Simulation summary

Crystal & Symmetry & Theory & Result \\
\hline
Pd$_{4}$Cu$_{3}$Sb & Pmma & r2SCAN & Fermi-level density of states g(E$_{F}$) in the presence of SOC 0.33 per eV per atom \\
MnIr$_{3}$ & P6$_{3}$/mmc & r2SCAN & Fermi-level density of states g(E$_{F}$) in the presence of SOC 0.92 per eV per atom; cohesive energy per atom with spin-orbit coupling (SOC) 5.80 eV/atom \\
BaNi$_{2}$Sn$_{2}$ & C2/m & r2SCAN & Fermi-level density of states g(E$_{F}$) in the presence of SOC 0.53 per eV per atom \\
CrTi$_{4}$Te$_{8}$ & C2/m & r2SCAN+rVV10 & Fermi-level density of states g(E$_{F}$) in the presence of SOC 0.47 per eV per atom \\
Ag$_{5}$PTe$_{2}$Se$_{4}$ & Amm2 & r2SCAN+rVV10 & Fermi-level density of states g(E$_{F}$) in the presence of SOC 0.17 per eV per atom \\
Pt6AuGa & P4/mmm & r2SCAN & Fermi-level density of states g(E$_{F}$) in the presence of SOC 0.91 per eV per atom \\
Ni$_{4}$Ir$_{3}$ & I4/mmm & r2SCAN & Fermi-level density of states g(E$_{F}$) in the presence of SOC 1.13 per eV per atom; cohesive energy per atom with spin-orbit coupling (SOC) 5.30 eV/atom \\
Hf$_{2}$Zr$_{3}$In & Pmc2$_{1}$ & r2SCAN & Fermi-level density of states g(E$_{F}$) in the presence of SOC 0.92 per eV per atom \\
Ca2Cu3AuGe4 & P-4m2 & r2SCAN & Fermi-level density of states g(E$_{F}$) in the presence of SOC 0.35 per eV per atom \\
Ni4AuIn & F-43m & r2SCAN & Fermi-level density of states g(E$_{F}$) in the presence of SOC 0.79 per eV per atom \\
ZrTi$_{2}$Te$_{4}$ & C2/m & r2SCAN+rVV10 & Fermi-level density of states g(E$_{F}$) in the presence of SOC 0.46 per eV per atom \\
Na$_{4}$LiPa$_{3}$Te$_{8}$ & R$\bar{3}$m & r2SCAN+rVV10 & Fermi-level density of states g(E$_{F}$) in the presence of SOC 0.59 per eV per atom \\
Ba$_{2}$CaAu$_{2}$ & P4/mbm & r2SCAN & Fermi-level density of states g(E$_{F}$) in the presence of SOC 0.78 per eV per atom \\
Y4SbTe7 & P-4m2 & r2SCAN+rVV10 & Fermi-level density of states g(E$_{F}$) in the presence of SOC 0.14 per eV per atom \\
SrZrSb2 & R-3m & r2SCAN+rVV10 & Fermi-level density of states g(E$_{F}$) in the presence of SOC 0.19 per eV per atom \\
TiFeIrGe & F$\bar{4}$3m & r2SCAN & Fermi-level density of states g(E$_{F}$) in the presence of SOC 0.31 per eV per atom \\
HfRuSi & Ima2 & r2SCAN & Fermi-level density of states g(E$_{F}$) in the presence of SOC 0.32 per eV per atom; cohesive energy per atom with spin-orbit coupling (SOC) 6.59 eV/atom \\
Mg$_{2}$Ir$_{3}$PtSi$_{4}$ & P$\bar{4}$m2 & r2SCAN & Fermi-level density of states g(E$_{F}$) in the presence of SOC 0.34 per eV per atom; cohesive energy per atom with spin-orbit coupling (SOC) 5.32 eV/atom \\
MgPdSn & Pnma & r2SCAN & Fermi-level density of states g(E$_{F}$) in the presence of SOC 0.28 per eV per atom \\
CaYPt$_{4}$ & F$\bar{4}$3m & r2SCAN & Fermi-level density of states g(E$_{F}$) in the presence of SOC 0.80 per eV per atom; cohesive energy per atom with spin-orbit coupling (SOC) 5.54 eV/atom \\
Cu$_{3}$Cr$_{3}$Te$_{8}$ & R$\bar{3}$m & r2SCAN & Fermi-level density of states g(E$_{F}$) in the presence of SOC 0.42 per eV per atom \\
Ag$_{3}$IrBr$_{8}$ & R$\bar{3}$m & r2SCAN+rVV10 & Fermi-level density of states g(E$_{F}$) in the presence of SOC 0.86 per eV per atom \\
TaRuSi & Ima2 & r2SCAN & Fermi-level density of states g(E$_{F}$) in the presence of SOC 0.58 per eV per atom; cohesive energy per atom with spin-orbit coupling (SOC) 6.77 eV/atom \\
Na$_{2}$LiInSb$_{2}$ & Ibam & r2SCAN+rVV10 & Fermi-level density of states g(E$_{F}$) in the presence of SOC 0.006 per eV per atom \\